Computed values

According to HSE06-D3(BJ)//r2SCAN+rVV10, the reaction O-H* + SnMe4 → O-SnMe3* + CH4 (first ligand exchange) on α-cristobalite SiO₂(101) at a hydroxyl coverage of 4.9 nm⁻² (one OH per silanol Si) (1.63 nm² cell) (remark: not checked against measurements) has an adsorption energy E_ads of the reactant (negative = exothermic) of -0.55 eV, an E(separated products) − E(separated reactants) of -1.31 eV, a reaction energy ΔE_r before product desorption, referenced to the separated reactants of -1.47 eV and a desorption energy of the gas-phase product of 0.16 eV.